Computed values

## Hf7Zr3 (Immm)
DFT-r2SCAN results
absorption of a small sphere in water (400 to 700 nm): 14 μm²/μm³
absorption of a small sphere in water (700 to 1350 nm): 5.2 μm²/μm³